| Formula | Symmetry | Case | Method | Remark | Calculated smallest direct gap [eV] | lab value |
|---|---|---|---|---|---|---|
| rock-salt NaCl | Fm-3m | - | DFT (r2SCAN) | - | 6.025 | band gap = 8.7 eV (single crystal, direct) |
| Cd7S4Se3 | No. 160 | - | B3LYP | - | 1.819 | - |
| CuYTe2 | No. 156 | -1.2% biaxial strain parallel to (10-10) | PBE0 | - | 2.601 | - |
| Ge3Si3N8 | P-6 | +1% uniaxial strain along [0001] | PBE0@PBE | - | 5.462 | - |
| TiSiC2 | No. 186 | constrained to the ZrSiC2 lattice | TPSS | - | 1.182 | - |
| SnAs2Se4 | - | two-dimensional structure | hybrid DFT (HSE06) | doubtful: the step to a band edge, which was taken from another method's bands, may not hold here | 0.411 | - |
| Mo2S3Se | - | sheet | hybrid DFT (HSE06) | - | 2.054 | - |
| TeMoO6 | No. 127 | - | GLLB-SC | - | 1.607 | - |
| 4H-Si | P63/mmc | - | hybrid DFT (HSE06) | - | 2.096 | Si (Fd-3m): smallest direct gap = 3.4 eV (298 K, at Γ) |
| Ag2BaSe2 | No. 164 | - | DFT (PBEsol) | - | 0.481 | - |
| Al2GaP2As | No. 44 | +4.5% [001]/[100] shear strain | DFT (PBE) | - | 1.609 | - |
| ordered Hf0.5Ti0.5GeO4 | No. 12 | +1% biaxial strain parallel to (010) | DFT (r2SCAN) | - | 1.962 | - |